Crystal & Symmetry & System & Method & ρλ figure of merit for basal-plane transport [10⁻¹⁶ Ω m²] & ρλ along the c-axis [10⁻¹⁶ Ω m²] \\
\hline
In & I4/mmm & at 8 GPa & PBEsol & 6.776 & 6.129 \\